DFT results

Task: estimate the PBE+D3 result for the Ga2AlSbAs2 (11-20) surface (P3m1, #156) (8.3 Å film).
Answer: electron affinity 4.04 eV

Q: What does DFT-PBE give for the (10-10) surface of Hf2CO (R-3m) (3.7 Å film)?
A: The calculated electronic band gap is 0.00 eV.

Task: estimate the DFT-r2SCAN result for ScIn5Y2N8 (Pm).
Answer: average distance between Sc and its 6 nearest neighbours 2.303 Å and average distance between In and its 6 nearest neighbours 2.349 Å

Task: estimate the DFT-r2SCAN result for a niobium-for-tungsten substitution (Nb_W) in α-tungsten trioxide (P4/nmm, #129) (25% Nb) (remark: doubtful).
Answer: c-axis length 3.918 Å

Q: What does DFT-HSE06 give for a phosphorus-for-sulfur substitution (P_S) in rock-salt magnesium sulfide (1 in 27)?
A: The total spin magnetic moment of the cell is 1 μ_B and the largest local magnetic moment (spin contribution) is 0.286 μ_B.

Task: estimate the DFT-r2SCAN result for B substituting for C in Hf5C2N3 (C2/m) (1 in 6).
Answer: lattice parameter a 5.623 Å, length of lattice vector b 3.247 Å, c-axis length 13.35 Å, mean distance between the dopant and its 6 nearest neighbours 2.310 Å and relative change in mean atomic volume 0.807 %

Q: What does DFT-r2SCAN give for L12 CuNi3 (remark: doubtful: it includes the strain energy of another functional's geometry)?
A: The formation energy per atom is 0.05 eV per atom.

Task: estimate the DFT-PBEsol result for the zirconium nitride fluoride (001) surface (P21/c, #14) (10.6 Å film).
Answer: surface formation energy 2.09 J m⁻²

Q: What does DFT-PBEsol give for chromium niobate (I-4m2, #119)?
A: The near-Fermi-level density of states (DOS, window half-width ≈ 0.2 eV) is 0.140 states/eV per atom, the spin polarisation in the vicinity of the Fermi level is 70.09 % and the largest local magnetic moment (spin contribution) is 2.712 μ_B.

Q: What does DFT (LDA) give for Ti2GaC MAX phase (P63/mmc)?
A: The near-Fermi-level density of states (DOS, window half-width ≈ 0.4 eV) is 0.383 states/eV per atom.

Task: estimate the PET-MAD-S 1.6 (machine-learned potential) result for InBP2 (P3m1, #156).
Answer: mean atomic volume 18.1 Å^3/atom

Q: What does rSCAN give for a neutral Sb vacancy (site 2 of 2) in Al2Ga2AsPSb2 (Pm) (32-atom cell, from the pure elements) (remark: doubtful: it includes the strain energy of another functional's geometry)?
A: The defect formation energy is 2.84 eV.

Task: estimate the DFT-PBE result for W substituting for Ta in ZrTaC2 (R-3m) (12.5% W).
Answer: near-Fermi-level density of states (DOS, window half-width ≈ 0.4 eV) 0.280 states/eV per atom

Q: What does DFT-PBE give for hafnium oxysulfide (P213, #198)?
A: The calculated electronic band gap is 2.85 eV.

Task: estimate the PBE+D3(BJ) result for a two-dimensional (2D) nanosheet of WMoS4 (C2/m, #12) (1 layer).
Answer: valence band maximum below the vacuum level 5.77 eV

Task: estimate the PBE0 result for ceria (I41/amd, #141).
Answer: calculated widest band gap in the vicinity of the Fermi level 4.340 eV and calculated energy gap between occupied and unoccupied states 4.340 eV
In the lab, CeO2 (Fm-3m) shows a band gap of 3.19 eV.

Task: estimate the DFT-r2SCAN result for the Hf2N2O (001) surface (C2/c, #15) (7.2 Å film).
Answer: average nearest-neighbor distance ⟨dNN⟩ 2.045 Å, slab thickness between the outermost nuclei 4.760 Å and shortest interatomic contact 1.966 Å

Q: What does DFT (LDA) give for the HfTiGe2Si2 (110) surface (F222, #22) (10.9 Å film)?
A: The E_vac − EF is 4.22 eV.

Task: estimate the PBE+D3(BJ) result for a two-dimensional (2D) nanosheet of CaCdI4 (P2/m, #10) (3 layers).
Answer: orientationally averaged effective hole mass (harmonic average) 0.801 m_0

Q: What does DFT (LDA) give for Hf8Zr4Al3Ga (Fmm2)?
A: The mean atomic volume is 19.6 Å^3/atom.

Task: estimate the PW91 result for the BeZnO2 (11-20) surface (P3m1, #156) (8.9 Å film).
Answer: valence band maximum below the vacuum level 5.91 eV

Task: estimate the PW91 result for a (111)-oriented surface of cubic potassium hexabromoplatinate(IV) (17.3 Å film) (remark: doubtful: it includes the strain energy of another functional's geometry).
Answer: surface formation energy 0.04 J m⁻²

Q: What does r²SCAN+rVV10 give for the WRuN (100) surface (P4/nmm, #129) (7.0 Å film)?
A: The surface formation energy is 3.22 J m⁻².

Task: estimate the optB88-vdW result for a neutral zinc vacancy (V_Zn) (site 2 of 4) in CdZn2S3 (P3m1, #156) (36-atom cell, from the pure elements) (remark: doubtful: it includes the strain energy of another functional's geometry).
Answer: defect formation energy 4.35 eV